DFT results

[GGA-PBEsol] adsorbate-free Ru(0001), band of the rock of CH2 bonded to C and S (mixed with the rock of CH3 bonded to C; one mode per cell) at the reacting site after the step EtSH → SEt* + H* (EtSH dissociates at a bond to H), 1.0 nm² surface cell (remark: such values missed their lab check in r2SCAN+rVV10; the product may have lower forms): harmonic wavenumber = 728 cm-1
[r²SCAN-D4//ωB97X-D3(BJ)] reaction BH2(OH)(g) → BH2(g) + OH(g) (remark: not checked against measurements): bond dissociation energy at 0 K = 6.26 eV
[harmonic transition-state theory on optB88-vdW//rev-vdW-DF2] elementary step Si3H8* → SiH3SiH2* + SiH3* over the Si termination of C49-TiSi2(021) indexed with a < c < b (remark: the same calculation in rev-vdW-DF2 missed its lab check on barriers; further bonds break past the saddle): log10 of the backward rate constant in s⁻¹ (300 °C, per site at unit coverages) = 2.6, log10 of the reaction probability per collision from the gas (300 °C) = -0.1
[rev-vdW-DF2] Al-doped Rh(110) (one substitutional Al in the topmost layer): height of Al above the clean surface's top atoms = -0.03 Å, displacement of Al from the lattice site = 0.03 Å, distance from Al to the nearest Rh = 2.59 Å, Bader charge of Al = 1.55 e, largest displacement of a host atom = 0.04 Å
[r²SCAN+rVV10] tetragonal (P42/nmc) ZrO2 with Ge on 12.5% of the cation sites, the dopants occupying adjacent cation planes in turn, normal to the c axis of the polar phase, supercell of Zr28Ge4O64, σij = 0 for all components (remark: this method missed its lab check): mean static permittivity (at fixed strain) = 34.2, lowest principal static permittivity (at fixed strain) = 19.0, middle principal static permittivity (at fixed strain) = 40.6, highest principal static permittivity (at fixed strain) = 43.0
[PBE0-D3(BJ)/SMD//B3LYP-D4] breaking of the Ge-O bond in a cluster model of GeO2, GeCl2(OH)-OGeH3, on reaction with F⁻ in the aqueous phase, 3 additional explicit water molecules, 1 M etchant, associative mechanism (remark: this method missed its lab check): Gibbs energy of the reactant complex relative to the separated reactants (25 °C) = 16.4 kJ/mol, Gibbs energy of the first transition state relative to the separated reactants (Ge-F forms, 25 °C) = 31.7 kJ/mol, Gibbs energy of the first intermediate relative to the separated reactants (adduct, 25 °C) = -0.8 kJ/mol, Gibbs energy of the second transition state relative to the separated reactants (Ge-O forms, 25 °C) = 21.8 kJ/mol, Gibbs energy of the second intermediate relative to the separated reactants (adduct, 25 °C) = 15.4 kJ/mol, Gibbs energy of the third transition state relative to the separated reactants (3 H transfers, 25 °C) = 36.7 kJ/mol
[HSE06 on r²SCAN geometries] a-InGaZnO (In:Ga:Zn = 5:1:6), In atom (bonded to 5 O; 3.45 Å from the defect) at an O vacancy holding one H (charge +1; as H on metal; the missing O was bonded to 1 In, 1 Ga and 1 Zn; nearest metals Ga at 1.8 Å, In at 2.0 Å, Zn at 2.8 Å, In at 3.4 Å and Zn at 3.7 Å) (remark: such values missed their lab check, which had only other elements; a learned potential made the glass): quadrupole coupling C_Q of ¹¹⁵In = -221 MHz
[GGA-PBEsol] C11b MoSi2 with Sb substituted on Si sites at the (114)[1-10] symmetric tilt grain boundary, area per solute atom of 0.81 nm² (remark: not checked against measurements): segregation energy from a substitutional site in bulk MoSi2 (negative if bound) (most stable site) = -1.00 eV
[HSE06 ΔSCF on r²SCAN+rVV10 geometries] hydroxylated monoclinic HfO2(-111) surface (2.3 terminal OH/nm², 2.3 bridging OH/nm²), Hf atom (in C5H5Hf; bonded to 5 C, and to 3 O of the surface) of the adsorbed product of the step O-H* + (O)2Hf(C5H5)(NMe2)* → (O)3Hf(C5H5)* + HNMe2 (earlier: HfCp(NMe2)3 binds at O-H and loses NMe2 as HNMe2, then the grafted group loses NMe2 as HNMe2 to another O-H), adsorbate coverage of 0.76 per nm² (remark: its lab check passed, but had no case like this; its calibration, in a metal, may not carry over; the product may have lower forms; less sure for a transition metal in a compound): core-level Hf 4f7/2 binding energy (from the vacuum level of the adsorbate-free surface, calibrated to one measured line) = 21.21 eV
[ωB97M-V/SMD//B3LYP-D4] second intermediate in the aqueous cleavage of the Sn-O bond of Sn(OH)3-OIn(OH)2(H2O) (a cluster model of an oxide of In, Ga, Zn or Sn, such as IGZO or ITO) by H3PO4, 3 further explicit waters, etchant at 1 mol/L, a path on which the metal first binds the new group; at this point: with the bond whole and a new group other than water on the metal: Sn-O Wiberg bond order (bond to the leaving group) = 0.41, intrinsic atomic orbital charge on the central Sn = 1.96 e, intrinsic atomic orbital charge on the leaving O = -0.86 e
[PBEsol + transition-state theory with r²SCAN vibrations] Al5Mo (R-3c), Al on Mo's site paired with one Mo vacancy (remark: the same calculation in r2SCAN missed its lab check on diffusion in compounds): log10 of the defect's own diffusion coefficient in cm²/s at 300 °C (in the basal plane) = -34.0
[r²SCAN+rVV10] F2 precursor or reactant on an unpassivated monoclinic ZrO2(-111) surface, coverage 0.75 per nm², reacted: split into 2 × F (on Zr), 1 F-F bond opened: shortest bond from adsorbate F to surface Zr = 2.15 Å